Simulation summary

* InP3Sb4 (space group Cm), on the lattice of InB3Sb4: DFT-LDA density of states within about 0.2 eV of the Fermi level 0.455 states/eV per atom
* tellurium (space group Pm-3m): HSE density of states within about 0.2 eV of the Fermi level 0.501 states/eV per atom, mean Fermi velocity 17.47 10⁵ m/s
* TaAgAl (space group I4mm), lattice parameters set to TaPtAl values: rev-vdW-DF2 density of states within about 0.2 eV of the Fermi level 0.454 states/eV per atom, mean Fermi velocity 4.403 10⁵ m/s
* W2GeSi3 (space group Amm2): r2SCAN+rVV10 density of states within about 0.2 eV of the Fermi level 0.079 states/eV per atom
* Na3HgF6 (space group R3): r2SCAN+SOC (remark: doubtful: the average over energy may be far from the value at the Fermi level itself, and can even change the other way) density of states within about 0.2 eV of the Fermi level 1.023 states/eV per atom
* AgPtSb (space group F-43m), on the lattice of CuPtSb: HSE density of states within about 0.2 eV of the Fermi level 0.345 states/eV per atom, mean Fermi velocity 11.89 10⁵ m/s
* germanium monoselenide (space group Cmcm), lattice parameters set to GeTe values: mBEEF density of states within about 0.2 eV of the Fermi level 0.062 states/eV per atom
* Sc2Pd2CuAu (space group Amm2), on the lattice of Sc2Pd2AgAu: WC density of states within about 0.2 eV of the Fermi level 0.608 states/eV per atom